O7 Tl4 V2 in P-3m1, #164; HSEsol; theoretical VBM–CBM gap: 3.41 eV